{"compound": "ordered SnS1.25Se0.75", "space_group": "P3m1", "system": "(0001) biaxial strain, ε∥ = +2.4%, ε⊥ = 0", "method": "PBE+D3(BJ)", "remark": "doubtful", "directionally averaged hole effective mass (harmonic mean) [m_0]": 0.722}
{"compound": "ordered Sn0.5Ge0.5O", "space_group": "Cmc2_1", "method": "vdW-DF-cx", "directionally averaged hole effective mass (harmonic mean) [m_0]": 1.074}